At the RPBE level, Zn at the Σ9 (114)[1-10] symmetric tilt grain boundary in fcc Cu (one solute atom per 1.08 nm²) (remark: the same calculation in r2SCAN missed its lab check) shows an energy change on moving the solute from a substitutional site in bulk Cu to the most stable segregation site of -0.08 eV. At the B3LYP-D4/C-PCM level, the intermediate in the aqueous cleavage of the Si-O bond of Si(OSiH3)(OH)2-OSiH3 (a cluster model of SiO2) by OH⁻ (6 further explicit waters, etchant at 1 mol/L, associative path; at this point: adduct) shows a length of the Si–O bond to the leaving group of 1.799 angstrom. According to HSE06, Pt occupying a lattice site of Si with additional H near the interface between a film of SiO2 and its Si(001) substrate (3.6 Å into the Si from interface 1) (remark: one site in one model; one charge is only metastable; not checked against measurements) has a Fermi energy relative to the Si VBM at which charge states -1 and -2 are equally stable of 1.41 eV. At the r2SCAN+rVV10 level, an N atom (in C4H12HfN2; bonded to 2 C and Hf) of the adsorbed product of the step Hf(NMe2)3* → Hf(NMe2)2* + NMe2* (earlier: Hf(NMe2)4 dissociates at its bond to NMe2) on clean anatase TiO2(101) (coverage 0.86 per nm²) (remark: the product may have lower forms) shows a d_N-C of 1.45 angstrom, a d_N-Hf of 2.04 angstrom and a vertical offset Δz from the highest non-H atom of the pre-adsorption surface of 3.0 angstrom. At the HSE06 level, the Sc_Ga–Li_Ga pair in wurtzite GaN (No. 186) (charge -1, spin 1/2, about C1 symmetry, nucleus: Ga with 4 N at 1.93 to 1.95 Å, 1.94 Å from the atom with the most spin, the lower in isotropic coupling's size of 2 such) shows a ⁶⁹Ga quadrupole coupling constant of 13.7 MHz, an asymmetry of the EFG tensor of 0.24, a Voronoi atomic spin population ρ of -0.006 electrons, a s-orbital spin population in the atom's PAW sphere of -0.006 electrons, a p contribution to the site's PAW-sphere spin magnetisation of -0.011 electrons and an integrated d spin density inside the atomic PAW sphere of 0.009 electrons. According to rev-vdW-DF2, the reaction MoCp2* → Mo(cyclo[CCHCHCHCH])(Cp)* + H* on Si-terminated Mo5Si3(110) (remark: this method puts whole depositions too far uphill) has an energy of reaction with all species adsorbed separately of -0.77 eV. At the r2SCAN level, an H atom (neighbours Zn at 1.69 Å (which has 3 O), Zn at 1.72 Å (3 O); nearest O at 2.87 and 2.95 Å) at an O vacancy holding one H (charge +1; as H on metal; the missing O was bonded to 1 In and 3 Zn; nearest metals Zn at 2.0 Å, Zn at 2.2 Å, In at 2.6 Å, Zn at 2.7 Å and Zn at 3.2 Å) in amorphous In-Zn-O with In:Zn = 1:5 (remark: such values missed their lab check, which had only other elements; a learned potential made the glass) shows a ²H C_Q of 0.049 MHz and an asymmetry ηQ of the quadrupole coupling tensor of 0.59. According to PBEsol, Pca2_1 Hf0.5Zr0.5O2:(Gd,Ge) with 6.25% Gd and 3.12% Ge on the cation sublattice and 1.56% charge-compensating V_O on the O sublattice (stress-free, one quasi-random Zr15Hf14Gd2GeO63 cell, single domain, axis 1 the long one and 3 along the polarization as counted from fluorite) (remark: not checked against measurements) has a d31 of -2.7 pm/V, a d32 of -2.2 pm/V, a d15 of -0.3 pm/V and a d24 of 12.7 pm/V. At the r2SCAN ΔSCF on r2SCAN+rVV10 geometries level, a Si atom (in SiH3; bonded to 3 H, and to Al of the surface) of the adsorbed product of the step SiH4 → SiH3* + H* on pristine Al(111) (coverage 0.91 per nm²) (remark: not checked against measurements; the product may have lower forms) shows a XPS chemical shift of Si 2p3/2 vs. Si bonded to 4 H in SiH4(g) (adsorbate-free surface work function added) of -3.83 eV, an initial-state Si 2p3/2 binding energy shift (vs. Si bound to 4 H in gaseous SiH4, work function of the adsorbate-free surface added) of -0.52 eV and a final-state (FS) term of the Si 2p3/2 CLS (ref. Si bound to 4 H in SiH4 gas, adsorbate-free surface WF added) of -3.31 eV. At the rev-vdW-DF2 level, the reaction Al(hfac)(CH3)2* → Al(hfac)(CH3)* + CH3* on Al/Cu-terminated η2-CuAl(001) (axes b < c < a) (hfac: hexafluoroacetylacetonate) (remark: this method missed its lab check) shows a barrier height from the adsorbed reactant to the transition state of 0.58 eV and an ETS − E(gas-phase reactant) of -2.19 eV. At the PBEsol (partly with r2SCAN force constants) + T-matrix and Boltzmann transport level, Mg_Sn in rutile SnO2 (charge -1, 1 unpaired electron, no free-carrier scattering, 1e20 defects/cm³, averaged over directions) (remark: the same calculation in r2SCAN missed its lab check on dopants that give free carriers; the defect's scattering is probably a little low; leaves out scattering by the defect's spin or reorientation; the change in the bonds probably reaches beyond the atoms calculated; sensitive to a small gap between the defect's levels) shows a κph at 300 K for a 20 nm phonon-boundary scattering length of 8.72 W/m·K, a κph at 300 K for a 100 nm phonon-boundary scattering length of 14.5 W/m·K and a κph at 300 K for a 1000 nm phonon-boundary scattering length of 21.4 W/m·K. At the CCSD(T)//ωB97X-D3(BJ) level, the gas-phase dissociative ionization e⁻ + La(NMe2)2(OH) → La(NMe2)2⁺ + OH + 2 e⁻ (remark: not checked against measurements) shows a reaction threshold energy from thermochemistry at 0 K of 9.79 eV. According to PBE0-D3(BJ)/SMD//B3LYP-D4, the HF/HCl-driven aqueous cleavage of the Si-O bond in the SiO_xN_y model cluster Si(NH2)(OH)2-OSiH3 (3 further explicit waters, etchant at 1 mol/L, its parts already together, associative path) (remark: this method missed its lab check; probably overstates the barrier, as another protonated group would leave first) has a Gibbs energy of activation at 25 °C taken as the largest increase from the reactants or any preceding minimum of 43.9 kJ mol⁻¹ and a log10 of the per-bond transition state theory rate in s⁻¹ at 25 °C with 1 M preformed etchant complex of 5.1. At the r2SCAN level, a Zn atom (bonded to 5 O; 3.14 Å from the defect) at an O vacancy holding two H (charge 0; as two H on metals; the missing O was bonded to 1 In and 3 Zn; nearest metals In at 2.0 Å, Zn at 2.1 Å, Zn at 2.1 Å, Zn at 2.3 Å and In at 3.3 Å) in amorphous In-Zn-O with In:Zn = 1:3 (remark: such values missed their lab check; a learned potential made the glass; the sign means little, as η is near 1) shows a ⁶⁷Zn quadrupolar coupling constant C_Q of -11.6 MHz and an asymmetry ηQ of the quadrupole coupling tensor of 0.95. At the r2SCAN+rVV10 level, a loss peak (mostly the O-H stretch of weakly hydrogen-bonded OH bonded to Si) in the infrared difference spectrum (after less before, reacting groups only, field normal to the surface, 20 cm-1 line width) of the step O-HfCl3* + H2O2 → O-HfCl2(OOH)* + HCl (earlier: HfCl4 binds at O-H and loses Cl as HCl) on α-cristobalite SiO2(101) with a single-silanol density of 4.9 nm⁻² (1.6 nm² cell) (remark: such values missed their lab check in r2SCAN+rVV10; the product may have lower forms) shows a harmonic normal-mode frequency of 3777 cm⁻¹. At the rev-vdW-DF2 level, the reaction Al(C2H5)(dmap)* → Al(dmap)* + C2H5* on Al/Cu-terminated θ-CuAl2(101) (dmap: 1-dimethylamino-2-propoxide) (remark: this method puts whole depositions too far uphill) shows an energy of reaction with all species adsorbed separately of 0.15 eV. At the PW6B95-D3(BJ)//ωB97X-D3(BJ) level, the vapor-phase ligand metathesis of HfCl4 with Ga(CH3)3 giving Hf(CH3)Cl3 and Ga(CH3)2Cl (remark: not checked against measurements) shows a molar reaction enthalpy ΔrH at T = 298 K of 33.7 kJ mol⁻¹. At the detailed balance with unit sticking on optB88-vdW//rev-vdW-DF2 level, Mo(PF3)6 adsorbed on Mo/Si-terminated tetragonal MoSi2(110) (remark: the same calculation in rev-vdW-DF2 missed its lab check on binding energies) shows a lg(k_des/s⁻¹) at T = 200 °C of 9.9, a lg(k_des/s⁻¹) at T = 300 °C of 11.1 and a lg(k_des/s⁻¹) at T = 400 °C of 12.0. At the HSE06+D3(BJ)//r2SCAN+rVV10 level, a 2-atom Ir cluster on hydroxylated monoclinic HfO2(-111), with 2.3 terminal OH and 2.3 bridging OH per nm² (lowest form found, including any reaction with the surface) (remark: the same calculation in r2SCAN+rVV10 missed its lab check; it reacts with the surface, and a lower structure may well be missing) shows an energy gain per atom on clustering of isolated adatoms (positive if clustering is favorable) of 0.26 eV. According to HSE06, the H_i–Ca_La pair in rhombohedral LaAlO3 (No. 167) (in its lowest form at each charge) (remark: rough, as the host's stress is far from linear; the supercell may bias an open shell's anisotropy; not checked against measurements) has a ΔEf (q = +1, EF = E_VBM) at a hydrostatic volume change ΔV/V0 = -1.5% of 35 meV, a ΔEf (q = +1, EF = E_VBM) at a hydrostatic volume change ΔV/V0 = +1.5% of -40 meV, a change in defect formation energy at +2% biaxial strain in the (001) plane for charge state +1, with the Fermi level at the VBM of -84 meV and a formation energy at -1% strain under [100] uniaxial stress relative to the unstrained crystal, charge state +1, energetically most favourable orientation, Fermi level at the valence band maximum of 79 meV. At the TASK level, Ge on Si's site near the interface of SiO2 on Si0.5Ge0.5(001) strained to Si (1.2 Å into the amorphous SiO2 from interface 1, at a site bonded to 4 O) (remark: one site in one model; shallow levels aren't counted) shows a stable charge from the valence band maximum to the conduction band minimum of Si0.5Ge0.5 of 0.00 e. At the LAK on r2SCAN geometries level, an In atom (bonded to 5 O; 3.03 Å from the defect) at an O vacancy (charge +2; the missing O was bonded to 1 In and 2 Zn; nearest metals Zn at 1.9 Å, Zn at 2.2 Å, Zn at 2.6 Å, In at 3.0 Å and In at 3.4 Å) in amorphous In-Ga-Zn oxide (In:Ga:Zn = 1:1:4) (remark: such values missed their lab check, which had only other elements; a learned potential made the glass) shows a ¹¹⁵In quadrupole coupling C_Q (eQV_zz/h) of 202 MHz. At the r2SCAN level, an O atom (bonded to 3 In and 1 Zn; 2.87 Å from the defect) at an O vacancy with one H 2.4 Å away (charge -1; as H on metal; the missing O was bonded to 2 In, 1 Ga and 1 Zn; the metals nearest to the vacant site are In at 1.5 Å, In at 1.8 Å, Zn at 2.6 Å, Ga at 2.9 Å and Zn at 3.7 Å) in amorphous In-Ga-Zn oxide (In:Ga:Zn = 5:1:3) (remark: not checked against measurements; a learned potential made the glass; it may ionize in a larger cell; metals trap two of the electrons, and in HSE06 such forms are almost never as stable as charge +1; without the cell's charged background, about 0.2 eV higher per unit of positive charge; with the core hole its sign may differ) shows an initial-state O 1s core-level binding energy shift relative to the O average in the defect-free film of -0.10 eV and an initial-state O 1s core-level shift (CLS) from the same atom's binding energy in the pristine structure of -0.09 eV. According to r2SCAN, S_i in θ-Al2O3 (in the lowest form on its migration path) (remark: not checked against measurements) has a defect relaxation volume in charge state -2 at EF = E_VBM of 18.6 Å³ and an Ω_rel for q = -2 with EF at the conduction-band minimum of 4.2 Å³.